AgCuS2 (P21/c)
functional: PET-OMat-S (machine-learned potential)
remark: doubtful: it relaxed to a cell whose proportions differ from the given one's by over 8%; without LO-TO splitting
ω_max(Γ): 334 cm^-1

chalcopyrite AgGaS2(110) surface, 18.0 Å film
functional: DFT (r2SCAN)
E_surf: 0.46 J/m2

Li2ScInO4 (I-4m2)
functional: DFT (PBE)
remark: doubtful: it includes the strain energy of another functional's geometry
enthalpy of formation: -2.34 eV per atom

Ga5AlN4P2 (P3m1), neutral Al antisite on the Ga site (Al_Ga) (site 4 of 5), 36-atom cell, from the pure elements
functional: DFT (PBE)
ΔE_f: -1.64 eV

YF3(010) surface (Pnma), 10.4 Å film
functional: DFT (PBE)
E_surf: 0.36 J/m2

RhCoPtAl3 (Immm)
functional: DFT (PBEsol)
D_calc: 9.294 g/cc
average nearest-neighbor distance ⟨d_NN⟩: 2.525 Å
average distance between Pt and its 14 nearest neighbours: 2.762 Å

CdO (Fm-3m)
functional: hybrid DFT (HSE06)
remark: doubtful: the step to a band edge, which was taken from another method's bands, may not hold here
computed energy band gap: 0.78 eV
measured: optical gap 2.5 eV

3R-MoSe2, sheet, 1 layer
functional: DFT-LDA
ionisation energy: 5.56 eV

InAlO3 (R3c)
functional: DFT (PBEsol)
directionally averaged hole effective mass (harmonic mean): 2.686 m₀
largest normal-mode wavenumber at the simulation cell's Brillouin-zone center: 676.4 cm^-1

wurtzite SnC
functional: DFT (PBEsol)
lattice constant a: 3.549 Å
unit-cell edge length c: 5.810 Å

B2 IrAl (Pm-3m), (110) surface, 10.6 Å film
functional: DFT (PBE)
workfunction: 4.99 eV

CaO(110) surface, 13.7 Å film
functional: PBE+D3(BJ)
remark: doubtful: it includes the strain energy of another functional's geometry
E_surf: 1.83 J/m2
measured: CaO (Fm-3m): mean surface energy 1.31 J/m² (296 K, total surface energy, heat of solution)